Calculations on the barium lead germanide Ba3Pb4Ge2 (space group P-3m1, trigonal) with DFT-r2SCAN yield a shear modulus of 20 GPa and an elastic modulus of 50 GPa. Calculations on intermetallic Mn4IrGa (space group Amm2, orthorhombic) with DFT-r2SCAN yield a shear modulus of 59 GPa and an elastic modulus of 151 GPa.